According to r2SCAN+rVV10//rev-vdW-DF2, the reaction Zr(C2H5)Cp2Cl* → Zr(C2H4)Cp2Cl* + H* on Al-terminated D023-ZrAl3(110) (remark: this method puts whole depositions too far uphill) has a reaction energy for separately adsorbed reactants and products of -0.11 eV.

At the r2SCAN+rVV10//rev-vdW-DF2 level, SiH3SiH2 on Co/Si-terminated CoSi(100) with preadsorbed acac (2.6 nm⁻²) (1.56 nm² cell, acac: acetylacetonate) (remark: the same calculation in rev-vdW-DF2 missed its lab check on clean surfaces; the slab's lower magnetic state isn't used; the clean surface's cell may differ in width) shows a ΔE_ads relative to the clean surface (positive = weaker adsorption) of 1.90 eV.

According to HSE06-D3(BJ)//r2SCAN+rVV10 with a ωB97M-V cluster correction, the reaction Si-H* + Al(OMe)3 → Si-Al(OMe)2* + MeOH (ligand exchange on a hydrogen-ended surface) on Si(100)-(2×1), with one H on each dimer atom (1.18 nm² cell) (remark: not checked against measurements) has a transition-state energy above the adsorbed reactants of 1.13 eV, an E(TS) − E(separated reactants) of 0.50 eV, an E(TS) − E(adsorbed products) of 1.07 eV and an overall energy barrier including desorption (largest rise from any state to a subsequent one) of 1.25 eV.

At the DFT-r2SCAN level, a Zn atom (bonded to 4 O; 2.81 Å from the defect) at an O vacancy with one H 4.2 Å away (charge +1; as H on metal; the missing O was bonded to 3 In and 1 Zn; the metals nearest to the vacant site are In at 2.0 Å, In at 2.3 Å, In at 2.5 Å, Zn at 2.6 Å and Zn at 2.6 Å) in amorphous indium zinc oxide with an atomic In:Zn ratio of 1:1 (remark: such values missed their lab check; a learned potential made the glass) shows a ⁶⁷Zn quadrupole coupling C_Q (eQV_zz/h) of -20.6 MHz and a quadrupolar asymmetry of 0.59.

According to DFT-r2SCAN, an O atom (bonded to 2 In and 2 Zn; to 3 In and 1 Zn without the defect; 2.76 Å from the defect) at an O vacancy holding two H (charge 0; as two H on metals; the missing O was bonded to 3 In; nearest metals In at 1.8 Å, In at 2.2 Å, In at 2.3 Å, In at 3.1 Å and In at 3.3 Å) in amorphous indium zinc oxide with an atomic In:Zn ratio of 5:1 (remark: such values missed their lab check; a learned potential made the glass; includes a lasting rearrangement of the glass) has a C_Q(¹⁷O) of 3.10 MHz and a quadrupolar asymmetry of 0.27.

At the RPBE on rescaled r2SCAN geometries level, interstitial I in NiAl (Pm-3m) (I takes a site of Al and pushes that atom out, under 1 bar of I2, if no compound forms) (remark: not checked against measurements; the lowest interstitial has a host atom off its site, which may take a high barrier to reach; the small cell strains the interstitial, raising its energy) shows a log10 of the equilibrium concentration of dissolved I in atoms per host atom at 100 °C of -126.8, a log10 of the equilibrium concentration of dissolved I in atoms per host atom at 400 °C of -71.7 and a log10 of the equilibrium concentration of dissolved I in atoms per host atom at 800 °C of -46.1.

According to HSE06 ΔSCF on r2SCAN+rVV10 geometries, an N atom (in C8H25N4Zr; bonded to 2 C and Zr; one of 3 alike) of reacted Zr(NMe2)4 (turned into C8H25N4Zr (with H from the slab, on O)) on dimerized (100) face of Si0.5Ge0.5, each dimer carrying OH on its silicon atom and H on its germanium atom, with the OH groups zigzagging from side to side along the row (coverage 0.82 × 10¹⁴ cm⁻²) (remark: its lab check passed, but had no case like this; one random arrangement of the alloy; other products may be lower) has a N 1s BE (vs. E_vac of the adsorbate-free surface, one-point calibration to experiment) of 402.14 eV.

At the r2SCAN+rVV10 on rev-vdW-DF2 geometries level, an ordered monolayer of C6H6O (R-OH → RO* + ½ H2, R = phenyl) on pristine (110) facet of Ta (remark: not checked against measurements; a small difference, which magnifies errors; at one density or more, a ring has leant over, and binds through its carbons) shows a ΔE_rxn per additional molecule for a coverage change from 3.72 to 4.35 nm⁻² (exothermic if negative) of -2.3 eV and a ΔE_rxn per additional molecule for a coverage change from 4.35 to 5.21 nm⁻² (exothermic if negative) of 0.3 eV.

According to DFT-r2SCAN, BP (F-43m) with 6.25% of the P atoms replaced by O (2.7×10²¹ cm⁻³) (ordered neutral dopants, r2SCAN lattice parameters of the pristine host, site symmetry 3m, spin-orbit coupling neglected) (remark: not checked against measurements) has a theoretical center of gravity of the majority-spin in-gap impurity band relative to the valence-band maximum of 0.65 eV, a theoretical lowest energy of the dopant-induced majority-spin band in the gap, referenced to the top of the valence band of 0.50 eV, a theoretical upper edge of the majority-spin impurity band in the gap, measured from the valence band maximum of 0.76 eV, a proportion of majority-spin in-gap impurity band states occupied by electrons of 100 %, an O character of the majority-spin in-gap impurity band of 7 % and a percentage of the dopant-induced majority-spin band in the gap residing on the atoms next to oxygen of 43 %.

According to DFT-PBEsol, S diffusion along the coherent interface of Ir(111) with Ru(0001) (1:1 lattice match, 0° rotation, strains of 0.5% and 0.5% in Ru) (remark: the same calculation in r2SCAN missed its lab check; an idealized interface) has a relative stability of substitutional S (energy above the lowest-energy S state there) of 0.00 eV, an energy of the S_Ir–v_Ir pair above the most favourable S configuration there of 1.20 eV and a S interstitial(cy) energy relative to the S ground-state configuration there of 2.15 eV.

According to r2SCAN+rVV10//rev-vdW-DF2, CHNC on Pt(111) (remark: the same calculation in rev-vdW-DF2 missed its lab check) has a formation energy (gas-phase references: CH4, NH3, H2) of 3.87 eV.

At the RPBE level, diffusion of the pair of substitutional S and a vacancy on Al sites along the Σ5 (310)[001] symmetric tilt grain boundary in CsCl-type RhAl (remark: not checked against measurements) shows a ΔEm ([001]) of 1.44 eV, a ΔEm ([1-30]) of 3.94 eV, a lowest activation energy for migration along the boundary minus that in the bulk of -0.44 eV and a migration barrier in the easiest direction minus the bulk's, plus the segregation energy of -2.62 eV.

According to DFT-PBEsol, the band of the bend of NH bonded to two Hf and Si (mixed with the Si-N stretch of NH bonded to two Hf and Si; rock of CH3 bonded to Si; the lower in wavenumber of 2 such; 2 modes per cell) at the reacting site after the step N-H* + SiMe3(NMe2) → N-SiMe3* + HNMe2 on aminated monoclinic HfO2(001) with surface densities of 3.8 bridging NH2/nm² and 3.8 bridging OH/nm² (in-plane cell area of 1.1 nm²) (remark: such values missed their lab check in r2SCAN+rVV10; the product may have lower forms) has a harmonic band position averaged over modes with intensities as weights of 779 cm^-1.

According to LAK on r2SCAN geometries, a Ga atom (bonded to 6 O at 1.95 to 2.15 Å) in amorphous indium gallium oxide with an atomic In:Ga ratio of 1:5 (melt-quench model no. 8, without defects) (remark: such values missed their lab check; a learned potential made the glass) has a ⁷¹Ga QCC (C_Q) of -7.6 MHz.

According to r2SCAN+rVV10, polar o-HfO2 with 6.25% of the cations replaced by Sc and 1.56% of the O sites left vacant as compensation ((111) film, in-plane biaxial strain -3%, a single quasi-random Hf30Sc2O63 configuration) has a mean polar displacement of the anions from their fluorite sites of 0.287 Å.

According to ωB97M-V//ωB97X-D3(BJ), Rh(C2H4)2(acac) + H2S → RhH(C2H4)2(acac)(SH) (gas phase, oxidative addition) (acac: acetylacetonate) has an Eckart tunnelling factor κ at 100 °C for the highest TS of 1.4, an Eckart tunnelling factor κ at 200 °C for the highest TS of 1.3, an Eckart tunnelling factor κ at 300 °C for the highest TS of 1.2 and an Eckart tunnelling factor κ at 400 °C for the highest TS of 1.1.

At the DFT-HSE06 level, interstitial O near the interface of amorphous Al2O3 on amorphous InGaZnO4 (6.0 Å into the amorphous InGaZnO4 from interface 2, bonded to 2 O at charge +2, bonded to 1 Ga + 3 In + 1 Zn at charge -2) (remark: one site in one model; shallow levels aren't counted; includes a wider rearrangement of the stack; the defect moves or rebonds away from this site) shows a thermodynamically stable charge state with EF at the valence band maximum of amorphous InGaZnO4 of 2 e and a charge state of lowest formation energy at the conduction band minimum of amorphous InGaZnO4 of -2 e.

At the HISS level, interstitial In near the interface of amorphous HfO2 on amorphous In3GaZn2O8 (2.3 Å into the amorphous In3GaZn2O8 from interface 1, bonded to 5 O at charge +3, bonded to 1 In + 4 O at charge +1, Fermi level at the VBM of amorphous In3GaZn2O8, against tetragonal In) (remark: one site in one model; includes a wider rearrangement of the stack; a hybrid's energy for a metal is a doubtful reference; not checked against measurements) shows a formation energy, charge state +3 of -7.46 eV and a formation energy, charge state +1 of -1.54 eV.

According to RPBE//rev-vdW-DF2, the reaction Ir(CH2CHCH2)(CO)3(g) + 7/4 O2(g) → Ir(s) + CH2CCH2(g) + 3 CO2(g) + 1/2 H2O(g) (remark: this method missed its lab check, putting depositions too far uphill) has an electronic contribution to the reaction energy of -7.29 eV, a ΔG_rxn (200 °C, each gas at 1 bar) of -8.22 eV, a ΔG_rxn (300 °C, each gas at 1 bar) of -8.42 eV and a ΔG_rxn (400 °C, each gas at 1 bar) of -8.61 eV.

At the DFT-r2SCAN level, an ordered alloy with Cr on 1 of 16 Cu sites in Cu (Fm-3m) (neutral Cu15Cr cell of symmetry Im-3m, in tension along [110], other stresses relaxed) shows an interatomic distance for the most elongated Cu–Cu neighbor pair under 8.1% tensile strain of 2.770 Å, an interatomic distance for the most elongated Cu–Cu neighbor pair under 8.8% tensile strain of 2.790 Å and an interatomic distance for the most elongated Cu–Cu neighbor pair under 10% tensile strain of 2.830 Å.

At the HISS level, a Ru-for-Cd substitution in zinc-blende CdTe (F-43m) (M_tot = 3 μ_B at q = +1, M_tot = 4 μ_B at q = 0, metastable state at q = +1) (remark: a lower electronic state was found; one charge would lose its carrier to a band; from an extrapolated curve; such values missed their lab check) shows a reorganization energy in charge state +1, from the optimized geometry of charge state 0 of 0.15 eV and a SHR in charge state +1, from the geometry of charge state 0 of 18.

According to DFT-r2SCAN, an O atom (bonded to 1 In, 2 Ga and 1 Zn; 2.69 Å from the defect) at interstitial H (charge -1; as a hydroxyl; nearest metals Ga at 2.3 Å, Ga at 2.4 Å, In at 2.5 Å, Ga at 2.6 Å and In at 2.9 Å) in amorphous In-Ga-Zn oxide (In:Ga:Zn = 1:2:1) (remark: not checked against measurements; a learned potential made the glass; metals trap two of the electrons, and in HSE06 such forms are almost never as stable as charge +1; includes a lasting rearrangement of the glass; without the cell's charged background, about 0.2 eV higher per unit of positive charge; with the core hole its sign may differ) has an initial-state O 1s core-level binding energy shift relative to the O average in the defect-free film of 0.32 eV and an initial-state ΔBE(O 1s) vs. the same atom without the defect of -0.48 eV.

At the DFT-HSE06 level, B on Si's site near the interface of SiO2 on Si(001) (model 3) (3.5 Å into the Si from interface 1) (remark: one site in one model; one charge is only metastable; this method missed its lab check) shows a thermodynamic transition level ε(0/-1) relative to the Si valence band maximum of -0.04 eV.

At the PBEsol on HSE06 geometries level, a defect pair of interstitial F and a B-for-Si substitution in 4H-SiC (4H polytype, charge -1, spin 1/2, on the quasi-cubic site of Si, about C1 symmetry, nucleus: B with 1 F at 1.39 Å and 3 C at 1.71 to 1.72 Å, part of the defect, 3.22 Å from the atom with the most spin) (remark: this charge is never the stable one) shows an a_iso(¹¹B) of 1.81 MHz, a dipolar hyperfine coupling T of ¹¹B (A∥ = a_iso + 2T) of 2.62 MHz, a ¹¹B quadrupolar coupling constant CQ of 1.31 MHz and a Voronoi spin population of the atom of 0.015 electrons.